DFT results

Formula, Space group, Functional, Lowest optical phonon at the zone centre (negative if imaginary) [cm⁻¹]
rhombohedral Al2NP, R3m, PET-OMat-S+D3(BJ) (machine-learned potential), 161.1
cubic CsRbAgInCl6, F-43m, PBEsol, -37.40
TaMoCo4, F-43m, MACE-MPA-0 (machine-learned potential), 54.37
tetragonal PbCaHf2O6, P4/mmm, MACE-MPA-0 (machine-learned potential), -139.4